First-principles data

rutile MoO₂ was studied in PBEsol+DMFT, where its largest paramagnetic-state d-shell local moment at long times equals 1.637 Bohr magnetons and its maximum equal-time d-shell moment equals 2.125 Bohr magnetons.
La_Sr⁰ in SrLaPSe in R3m, rhombohedral (pure-element reservoirs, 28-atom supercell) was studied in PBEsol (remark: doubtful), where its E_f equals -0.60 eV.
Within r²SCAN+D3(BJ)-ATM+SOC, V_Au⁰ (next to 5 Au and 7 Cu) in Au-Cu compound Au₅Cu₇ in C2/m, monoclinic (36-atom supercell) is found to have a DOS within ~0.4 eV of EF of 0.296 states/eV per atom.
V_Cu⁰ (6-fold site) in Cu₇BiO₁₂ (copper bismuth oxide) in Im3̄, cubic (40-atom supercell) was studied in MS-B86bl, where its DOS within ~0.4 eV of EF equals 0.442 states/eV per atom.
A (101̄0) slab of MgLaPd₂Ge₂ (magnesium lanthanum palladium germanide) (thickness ≈ 8 Å, indices referred to the ordered cell, Ni substituted for the outermost Pd) was studied in r2SCAN, where its work function equals 3.65 eV.
Yb2CoNi3Si4 in C222 was studied in HSE06, where its DOS within ~0.4 eV of EF equals 0.397 states/eV per atom, its spin polarization near EF equals 16.06 % and its maximum spin magnetic moment on a single atom equals 1.298 Bohr magnetons.
Within r2SCAN, the Rb₃BAs₂(1 1 0) surface in C2/c, monoclinic (thickness t = 19.5 Å) is found to have a surface energy of 0.23 J/m².
Br_F (next to 1 Ca and 2 V) in CaVF₄ (calcium vanadium fluoride) in I4₁md, tetragonal (on 1 of 16 sublattice sites) was studied in MVS, where its total spin moment per cell equals 11.99 Bohr magnetons and its maximum spin magnetic moment on a single atom equals 2.755 Bohr magnetons.
Within HSE06, SiO₂ in Pnnm, orthorhombic is found to have a calculated maximum gap around the Fermi energy of 7.381 eV and a calculated gap between the highest occupied and lowest unoccupied levels of 7.381 eV. Experiment gives SiO2 (phase not stated) a band gap of 8.8 eV.
MgTl₂SnTe₄ (magnesium thallium tin telluride) in I4̄2m, tetragonal was studied in TPSSh, where its calculated maximum gap around the Fermi energy equals 1.125 eV and its calculated gap between the highest occupied and lowest unoccupied levels equals 1.125 eV.
IrPdCuGa in F-43m was studied in PET-OMat-S (machine-learned potential), where its ΔEf equals -0.32 eV/atom.
Within PBEsol, the Fe-Ir-Pt-Al compound Fe₆IrPtAl₈ in I4/mmm, tetragonal is found to have a V/N of 12.1 A^3/atom.